## clean (0001) surface of ruthenium, band of the symmetric Ru-C stretch of CH2 bonded to C and three Ru (mixed with the skeletal bend at Ru bonded to C and 9 Ru; one mode per cell) at the reacting site before the step ZnEt* → Zn* + Et* (earlier: ZnEt2 dissociates at its bond to Et), 1.0 nm² per periodic cell
rev-vdW-DF2 results
remark: such values missed their lab check in r2SCAN+rVV10
harmonic frequency: 354 1/cm